First-principles data

Within HSE06, a Na atom occupying an Al lattice site in cubic AlP (q = -2) (remark: its small supercell probably lowers the symmetry) is found to have an interatomic separation r(Na-P) for the 4 P atoms closest to Na of 2.57 Å and a Na–P bond-stretching force constant (4 nearest P neighbours) of 4.1 eV/Å². Within r2SCAN, a Na atom occupying an In lattice site in InP (q = -2) is found to have an interatomic separation r(Na-P) for the 4 P atoms closest to Na of 2.64 Å and a Na–P bond-stretching force constant (4 nearest P neighbours) of 3.3 eV/Å².